With MACE-MPA-0 (machine-learned potential), we obtain for TaNb3P4 in Cm a volume of 15.5 Å³/atom.

Calculations on Ag2B2SSe3 in P1, triclinic (P1 configuration, 50% heteroatomic pairs) with PET-OMat-S (machine-learned potential) yield a bulk modulus of 72 GPa.

Calculations on ScTi2InN in P4/mmm, tetragonal with DFT-PBEsol yield a theoretical band gap of 0.00 eV.

With DFT (r2SCAN), we obtain for Ti6O in P-31c, trigonal (+3.6% equibiaxial strain in (10-10), other strain components zero) a density of states within about 0.4 eV of the Fermi level of 0.840 states/eV per atom, an energy relative to the unstrained cell of 34.42 meV/atom and a mean in-plane stress, positive in tension of 9.694 GPa.

Calculations on Ba3Ag3AlCd2Ge6 in F222, orthorhombic with WC yield a density of states within about 0.4 eV of the Fermi level of 0.278 states/eV per atom.

Calculations on Ti2ZrTaW4Si4 in Amm2, orthorhombic (at the lattice parameters of Hf2ZrTaW4Si4) with DFT-PBEsol yield a density of states within about 0.4 eV of the Fermi level of 0.736 states/eV per atom, a shear modulus (Hill average) of 104.8 GPa, a Young's modulus (Hill average) of 264.8 GPa, a Poisson's ratio (Hill average) of 0.263, a longitudinal speed of sound in a polycrystal of 5.514 km/s and a transverse speed of sound in a polycrystal of 3.127 km/s.

When unstrained Fe2B (I4/mcm) is measured, the saturation moment per atom is 1.27 μB (0 K, absolute saturation). With r2SCAN+rVV10, we obtain for Fe2B (diiron boride) in I4/mcm, tetragonal (biaxially strained by +2.4% in the (001) plane) a magnetic moment of 1.57 μB/atom.

Calculations on Gd3Si2 in P4/mbm, tetragonal with DFT (r2SCAN) yield a density of states within about 0.2 eV of the Fermi level of 0.482 states/eV per atom, a spin polarisation near the Fermi level of 28.38 % and a largest spin moment on one atom of 7.174 μB.